Calculated properties

compound & symmetry & case & method & remark & result \\
\hline
gas-phase dissociative electron attachment e⁻ + PtF(acac) → Pt(acac)⁻ + F & - & acac: acetylacetonato & r2SCAN-D4//ωB97X-D3(BJ) & not checked against measurements & thermochemical threshold energy at 0 K 3.34 eV \\
a 4-atom Au cluster on W(110), with half a layer of O in threefold hollows (2×1) & - & lowest flat-lying form & r2SCAN+rVV10 & the flat form isn't level & shortest Au-Au distance within the cluster 2.50 Å; shortest distance to a surface O atom 2.30 Å; net Bader charge on the cluster -0.57 e; net Hirshfeld spin moment on the cluster 0.0 μB; adhesion energy against the free cluster frozen in this shape (positive if bound) 6.57 eV \\
amorphous phase of In-Ga-Zn-O with 1:2:1 cation stoichiometry & - & Ga atom (bonded to 4 O; 3.54 Å from the defect) at an O vacancy (charge +2; the missing O was bonded to 1 In, 2 Ga and 1 Zn; nearest metals In at 2.2 Å, Ga at 2.3 Å, Ga at 2.3 Å, Zn at 2.4 Å and Ga at 3.2 Å) & r2SCAN & such values missed their lab check; a learned potential made the glass; includes a lasting rearrangement of the glass & quadrupole coupling C_Q of ⁷¹Ga 15.1 MHz; field-gradient asymmetry η 0.66 \\
dissociation of adsorbed MoCl$_4$ into adsorbed MoCl$_3$ and Cl on Al-precovered Mo(110) (14.3 Al atoms per nm²) & - & 1.12 nm² cell & r2SCAN+rVV10//rev-vdW-DF2 & the same calculation in rev-vdW-DF2 missed its lab check on clean surfaces' barriers; it may split as it lands; further bonds break past the saddle & activation barrier from the adsorbed reactant 0.57 eV \\
m-O$_2$Zr & - & mercury atom occupying a zirconium lattice site (HgZr), charge -1, spin 1/2, about C1 symmetry, nucleus: O with 3 Zr at 2.05 to 2.16 Å, 2.68 Å from the atom with the most spin & r2SCAN on HSE06 geometries & this charge is never the stable one & quadrupole coupling eQVzz/h of ¹⁷O -0.37 MHz; net spin on the atom (in its Voronoi cell) 0.028 electrons \\
ScI$_2$_ads + H_ads → ScI_ads + HI_ads on the ScSi(010) surface (axes c < a < b) terminated by both Sc and Si & - & - & r2SCAN+rVV10//rev-vdW-DF2 & the same calculation in rev-vdW-DF2 missed its lab check; close to its periodic image, so may depend on the cell's size; a lower minimum lies just before the saddle; no saddle, and the path may rise further; the top lies below the separated reactants or products & energy of the proposed path's top above the separately adsorbed reactants 2.68 eV \\
fluorinated monoclinic HfO2(001), with 7.6 bridging F per nm² & - & surface Hf atom (bonded to 4 O and 2 F, and to F of the adsorbate; 1.1 Å below the adsorbate-free surface's top heavy atom; one of 2 alike) beside reacted hexafluorobutadiene (split into C4F5 (on Hf and O) and F (on Hf)), coverage 0.95 per nm² & r2SCAN on r2SCAN+rVV10 geometries & one of several forms of this termination; the surface is metastable, as it has a lower form; other products may be lower & Bader charge of Hf (ground state) 2.67 e; Bader charge of Hf (with the core hole, counting its charge) 2.84 e; range of the initial-state Hf 4f7/2 shifts over the like atoms (highest less lowest) 0.21 eV \\
gaseous Te(OH)(OEt) & - & name: ethoxo(hydroxo)tellurium & G0W0@ωB97X-D3(BJ)//ωB97X-D3(BJ) & not checked against measurements & binding energy of occupied level 2 (counted from the highest, with levels of like energy grouped) 10.7 eV; binding energy of occupied level 3 (counted from the highest, with levels of like energy grouped) 11.1 eV; binding energy of occupied level 4 (counted from the highest, with levels of like energy grouped) 12.4 eV; binding energy of occupied level 5 (counted from the highest, with levels of like energy grouped) 12.9 eV; binding energy of occupied level 6 (counted from the highest, with levels of like energy grouped) 13.4 eV; binding energy of occupied level 7 (counted from the highest, with levels of like energy grouped) 13.7 eV \\
Ga-doped wurtzite CdSe (P6₃mc) with Ga on 2.78% of the Cd sites (4.9×10²⁰ cm⁻³) & - & periodic array of neutral dopants, at the undoped r2SCAN+rVV10 lattice, no spin-orbit coupling & r2SCAN & not checked against measurements & band velocity relative to the undoped band's (corrected for the array's band folding, at the Fermi surface) 0.95; spectral weight kept by the unfolded band (at the Fermi surface) 78 %; share of the band on Ga (at the Fermi surface) 10 %; share of the band on the replaced atom before doping (at the Fermi surface) 1.3 % \\
IrSi & Pnma & chlorine trapped by the iridium vacancy, Cl next to 4 Si and 1 Ir, including the vacancy's formation, Cl taken from Cl2 gas, removed Ir referred to the pure element & PBEsol on rescaled r2SCAN geometries & not checked against measurements & solution energy (without zero-point energy) 3.07 eV; solution energy (with zero-point energy from r2SCAN) 3.11 eV \\
cubic AsB & - & antisite arsenic on the boron sublattice (AsB), net spin 0 μB at charge +2 and 1 μB at charge +1 & r2SCAN & - & mass-weighted displacement ΔQ between the charge states (+2/+1) 0.75 amu^½ Å; largest displacement of an atom between the charge states (+2/+1) 0.04 Å \\
individual Sn adatom at the Cu(111) B-step with triangular microfacets & - & - & transition-state theory on r2SCAN+rVV10 & this method missed its lab check on barriers; only a scale, as the barrier is under 3 kT & rate per path of hopping on the terrace (25 °C) 2.1e+11 s⁻¹; rate per path of hopping on the terrace (100 °C) 3e+11 s⁻¹; rate per path of hopping on the terrace (250 °C) 4.4e+11 s⁻¹; rate per path of hopping on the terrace (400 °C) 5.4e+11 s⁻¹ \\
bare rutile GeO2(110) & - & ordered monolayer of the sulfonic acid C10H5F17O3S (R-SO3H → RSO3* + H*, R = 1H,1H,2H,2H-perfluorodecyl, H* on a surface anion) & rev-vdW-DF2 & not checked against measurements; sensitive to the slab's thickness; a small difference, which magnifies errors & reaction energy per added molecule (on going from 2.24 to 2.80 per nm², negative if favourable) -2.8 eV; reaction energy per added molecule (on going from 2.80 to 3.74 per nm², negative if favourable) -1.4 eV \\
MgO & - & complex formed by a titanium atom occupying a magnesium lattice site and an aluminum atom occupying a magnesium lattice site (TiMg–AlMg), charge +1, spin 1, about C2v symmetry, nucleus: O with 1 Al at 1.96 Å, 4 Mg at 2.08 to 2.30 Å and 1 Ti at 2.16 Å, 2.16 Å from the atom with the most spin, mean of 2 alike & HSE06 & - & principal ¹⁷O hyperfine value (smallest in size) -0.60 MHz; principal ¹⁷O hyperfine value (middle in size) 1.41 MHz; principal ¹⁷O hyperfine value (largest in size) 3.55 MHz; core-polarization part of the isotropic ¹⁷O hyperfine coupling 0.73 MHz \\
bare Nb(110) surface & - & ordered monolayer of the thiol C8H18S (R-SH → RS* + ½ H2, R = octyl), 3.72 molecules per nm², 2 per cell & BEEF-vdW on rev-vdW-DF2 geometries & this kind of calculation missed its lab check; such changes were mostly too negative & change in work function on coating -1.79 eV \\
O interstitial near the amorphous HfO$_2$/monolayer WS$_2$ interface & - & 0.1 Å into the monolayer WS2 from interface 1, bonded to 1 S at charge 0, bonded to 1 H + 1 Hf at charge -2 & HISS & one site in one model; the defect moves or rebonds away from this site; the same calculation in HSE06 missed its lab check & transition level above valence band of monolayer WS2 (0/-2) 1.20 eV \\
In and Lu co-doped wurtzite AlN (8.33% and 8.33% of cation sites, respectively) & - & stress-free, one quasi-random Al40In4Lu4N48 cell, uniform polarization reversal through the layered hexagonal structure & PBEsol & the same calculation in r2SCAN+rVV10 missed its lab check; real films switch at far lower fields & intrinsic coercive field from the path's steepest slope (forward) 26.8 MV/cm; intrinsic coercive field from the path's steepest slope (backward) 26.0 MV/cm \\
wurtzite GaN with Gd on 33.3% of the cation sites & - & (0001) film at +3% biaxial strain, one quasi-random Ga32Gd16N48 cell, lowest unconstrained path found for polarization reversal in 48 formula units & PBEsol & not checked against measurements & switching barrier 45.4 meV per formula unit \\
4H-SiC & P63mc & As on Si's site next to S on C's site, 4H polytype, charge +1, C3v symmetry, atom: the defect's S, with 3 Si and 1 As as neighbours & r2SCAN & - & single-atom (Einstein) wavenumber (stiffest axis, with all other atoms held) 424 cm-1; single-atom (Einstein) wavenumber (middle axis, with all other atoms held) 422 cm-1; single-atom (Einstein) wavenumber (softest axis, with all other atoms held) 348 cm-1 \\
clean β-Ga$_2$O$_3$(010) slab & - & ordered monolayer of the carboxylic acid C7H6O2 (R-COOH → RCOO* + H*, R = phenyl, H* on a surface anion), 4.37 molecules per nm², 3 per cell & rev-vdW-DF2 & this kind of calculation missed its lab check; such changes were mostly too negative & change in work function on coating (the step in the vacuum level, with no band bending) -2.16 eV \\
C vacancy near the 4H-SiC/nitrided SiO$_2$ interface, polar faces & - & 5.8 Å into the 4H-SiC from interface 2, the C face, (000-1), of 4H-SiC against nitrided SiO2, at a site bonded to 4 Si & HSE06 & one site in one model; this method missed its lab check & effective correlation energy U (charge +1) 0.11 eV; effective correlation energy U (charge 0) 1.17 eV; effective correlation energy U (charge -1) -0.07 eV \\
bare (100)-oriented germanium surface with asymmetric dimers in a primitive (2×2) pattern & - & surface Ge atom (bonded to 3 Ge, and to N of the adsorbate; 0.4 Å below the adsorbate-free surface's top heavy atom) beside the adsorbed product of the step ZrCp(NMe2)3 → Zr(C5H5)(NMe2)2* + NMe2*, coverage 0.78 per nm² & r2SCAN ΔSCF on r2SCAN+rVV10 geometries & its lab check passed, but had no case like this; a 3p hole stands in for the 3d one; the product may have lower forms & core-level Ge 3d5/2 binding energy (from the vacuum level of the adsorbate-free surface, calibrated to one measured line) 33.79 eV; core-level Ge 3d5/2 binding-energy shift (relative to the substrate's own line) -0.01 eV; initial-state part of the Ge 3d5/2 shift (relative to the substrate's own line) -0.21 eV; final-state (screening) part of the Ge 3d5/2 shift (relative to the substrate's own line) 0.20 eV \\
clean Ir(111) surface & - & F atom (bonded to Ta; 3.1 Å above the adsorbate-free surface's top heavy atom; one of 2 alike) of intact adsorbed TaF5, coverage 0.98 per nm² & r2SCAN ΔSCF on r2SCAN+rVV10 geometries & its lab check passed, but had no case like this & core-level F 1s binding energy (from the Fermi level, calibrated to one measured line) 684.43 eV \\
RhSi & Pnma & free-standing 0.77 nm thick (010) film, 5 atomic layers, 300 K, current along [001] & PBEsol on rescaled r2SCAN geometries & not checked against measurements; functionals differ widely on its moments & ballistic conductance per width 2.99 G₀/nm; ballistic conductance per cross-sectional area 0.301 ×10¹⁵ S/m²; ratio to the bulk's ballistic conductance per area 1.25; ratio to the bulk's conductivity (at the same constant relaxation time) 0.834 \\
TiBr$_4$ adsorbed on the Al-terminated Al$_3$Ti(110) surface pre-covered by 17.1 H nm⁻² & - & 1.4 nm² cell & rev-vdW-DF2 & the search may have missed a lower arrangement of the layer & shortest bond from adsorbate Br to surface Al 2.56 Å; longest Ti-Br bond length within the adsorbate 2.59 Å \\
intermediate of the gas-phase ligand exchange Pt(acac)2 + AlI3 → Pt(acac)I + Al(acac)I2 & - & singlet, with both the old and the new bonds, off the path; acac: acetylacetonate & ωB97M-V//ωB97X-D3(BJ) & not checked against measurements & enthalpy at 298 K relative to the separated reactants -163.3 kJ/mol \\
gas-phase dissociative ionization e⁻ + Mg(iPr)2 → Mg(iPr) + iPr⁺ + 2 e⁻ & - & - & PBE0-D3(BJ)//ωB97X-D3(BJ) & not checked against measurements & thermochemical threshold energy at 0 K 9.22 eV \\
AlH3(N(CH3)3) adsorbed on Al-terminated Al3Ta(110) precovered with 5.7 I per nm² & - & 1.4 nm² cell & r2SCAN+rVV10//rev-vdW-DF2 & the same calculation in rev-vdW-DF2 missed its lab check on clean surfaces; the layer rearranges into a higher form than its reference, and a lower one may exist; an adsorbed state may be short-lived; it binds differently on the clean surface & change in adsorption energy from the clean surface (positive if weaker) 0.06 eV \\
reaction 1/2 [RuCl2(CO)3]2(g) + 2/3 AlH3(N(CH3)3)(g) → Ru(s) + 2/3 AlCl3(g) + 2/3 N(CH3)3(g) + 3 CO(g) + H2(g) & - & - & ωB97M(2) with measured sublimation enthalpies & the same calculation in ωB97M-V missed its lab check & reaction enthalpy at 298 K 0.55 eV \\
COOH* on Rh(211) with C5H5 preadsorbed at 1.7 nm⁻² & - & 1.78 nm² cell & optB88-vdW//rev-vdW-DF2 & the same calculation in rev-vdW-DF2 missed its lab check on clean surfaces; the search may have missed a lower arrangement of the layer; the clean surface's cell may differ in width & change in adsorption energy from the clean surface (positive if weaker) -0.11 eV \\
Si$_3$Ti$_5$ & P6$_3$/mcm & Mn5Si3-type structure, in shear on (01-10) along [2-1-10], other stresses relaxed & r2SCAN & - & shear modulus (at small strain) 92 GPa \\
amorphous ZrF4 & - & reaction Zr(py)* + 4 F* → Zr vacancy + ZrF4(py)(g) (py = pyridine) at a top Zr atom (originally bonded to 6 F), 1.39 nm² cell & RPBE//r2SCAN+rVV10 & not checked against measurements; one site of one small amorphous model & desorption energy of the etch product 1.11 eV \\